According to LAK, TiCrNiAl (space group F-43m) (under uniaxial strain of +1.2% in the [001] direction) has a largest atomic spin magnetic moment of 3.737 μ_B.
According to MS1, ordered Ge0.2Si0.8 (space group I-4m2) (under an applied pressure of 1 GPa) has an average volume per atom of 20.4 Å^3/atom.
According to PET-OMat-S (machine-learned potential), GaAl2P2N (space group Imm2) (remark: without LO-TO splitting) has a highest Γ-point phonon frequency of 513 cm⁻¹.
According to PBEsol+DMFT, half-Heusler VCoGe has a largest paramagnetic-state d-shell local moment at long times of 0.007 μ_B and a maximum instantaneous local moment of a d shell of 1.846 μ_B.
According to GGA-PBEsol, MgLu2SnO6 (space group R-3) (on the lattice of MgLa2SnO6) has a static ε_r of 15.7.
According to HSE06 hybrid DFT, BaNiCuSi (space group P63mc) (remark: doubtful: it includes the strain energy of another functional's geometry) has an enthalpy of formation of -0.34 eV atom⁻¹.
At the rVV10 level, Nb2S (space group P4/nmm) (+2% uniaxial strain along [110]) shows an average volume per atom of 18.1 Å^3/atom.
According to HSE06 hybrid DFT, ordered RhZn0.5Mg0.5 (space group P4/mmm) has a theoretical E_gap of 0.00 eV.
At the r2SCAN meta-GGA level, Y2H2SOSe2 (space group Pm) shows an average volume per atom of 18.9 Å^3/atom.
According to SevenNet-l3i5+D3(BJ) (machine-learned potential), YNbO4 (space group P2/c) has a Voigt–Reuss–Hill shear modulus of 61.62 GPa, a Hill Young's modulus E_H of 162.4 GPa, a highest zone-center phonon frequency of the computed cell of 781.1 cm⁻¹, a Poisson's ratio from the Hill-averaged bulk and shear moduli of 0.318, a polycrystalline longitudinal sound velocity of 6.487 km s⁻¹ and an aggregate shear-wave velocity V_S of 3.352 km s⁻¹.
According to GGA-PBEsol, Mo2Mn3Si (space group R-3m) has an elastic stiffness coefficient c13 of 159.4 GPa, an elastic stiffness coefficient c33 of 461.6 GPa, an elastic stiffness coefficient c44 of 133.2 GPa, a largest atomic spin magnetic moment of 1.139 μ_B, a Poisson's ratio from the Hill-averaged bulk and shear moduli of 0.298 and a polycrystalline longitudinal sound velocity of 7.017 km s⁻¹.
At the GGA-PBEsol level, Ba2TaSnO6 (space group P4/mmm) (under an applied pressure of 12 GPa) shows a theoretical E_gap of 0.00 eV.
At the rVV10 level, Na2MoBr6 (space group R-3) shows a net magnetic moment μ of 0.22 μB/atom.
At the HSE06 hybrid DFT level, W2IrRu (space group P4/mmm) (remark: doubtful: it includes the strain energy of another functional's geometry) shows an enthalpy of formation of -0.13 eV atom⁻¹.
According to r²SCAN+SOC, ordered Ti4Zn0.5Cd0.5 (space group Cmmm) has a density of states N(E) averaged over approximately E_F ± 0.4 eV of 1.153 states/eV per atom and a ΔH_mix relative to Ti4Zn (I4/mmm) and Ti4Cd (I4/mmm) of 16.02 meV/atom.
At the r²SCAN+D3(BJ) level, HfZrPtS6 (space group P3m1) (+0.75% equibiaxial strain in (0001)) (remark: without LO-TO splitting) shows a highest Γ-point phonon frequency of 355 cm⁻¹.
According to PET-MAD-S 1.6+D3(BJ) (machine-learned potential), rutile MgF2 (space group P42/mnm) (started as Pnnm) has a ΔE relative to the rutile structure of 0.00 meV/atom.
At the HSE06 hybrid DFT level, ordered PbSe1.5S0.5 (space group Fmm2) shows an enthalpy of formation of -0.34 eV atom⁻¹.
According to r2SCAN meta-GGA, MgAg2Sn (space group P4/mmm) has a product of resistivity and electron mean free path along the c direction of 9.992 10⁻¹⁶ Ω m².
At the SCAN+rVV10 level, Ta5Co (space group P2/m) shows a density of states N(E) averaged over approximately E_F ± 0.4 eV of 0.724 states/eV per atom, a spin polarization P close to the Fermi level of -0.34 % and a largest atomic spin magnetic moment of 1.489 μ_B.
At the HISS level, La2InTe (space group P4/mmm) shows a density of states N(E) averaged over approximately E_F ± 0.2 eV of 0.715 states/eV per atom, an average band velocity magnitude at E_F of 3.833 10⁵ m/s, an elastic stiffness coefficient c11 of 63.58 GPa, an elastic stiffness coefficient c12 of 74.80 GPa, an elastic stiffness coefficient c13 of 12.66 GPa and an elastic stiffness coefficient c33 of 125.0 GPa.
According to GGA-PBEsol, CsRbCd2Bi2 (space group P4mm) has an average volume per atom of 36.5 Å^3/atom.
According to r2SCAN meta-GGA, MgIr2In (space group P4/mmm) has a resistivity ρ at 300 K of 3.3 micro-ohm cm.
At the GGA-PBEsol level, ordered Sn0.5Ge0.25Si0.25 (space group C2) shows an enthalpy of formation of 0.06 eV atom⁻¹.